Task: estimate the DFT-PBEsol result for Na1 S3 Sb1 (#161).
Answer: mean electron mass 0.40 electron masses